Y7Te in Cmcm by DFT-r2SCAN → D(EF) 0.72 per eV per atom
F6 Gd1 K3 in P21/c by DFT-r2SCAN → K 3p orbital occupancy per atom 6.0, occupied K 3p band center relative to the valence band maximum -10.06 eV, Gd 5d orbital occupancy per atom 1.0, occupied Gd 5d band center relative to the valence band maximum -1.97 eV, Gd 4f orbital occupancy per atom 7.1, occupied Gd 4f band center relative to the valence band maximum -0.64 eV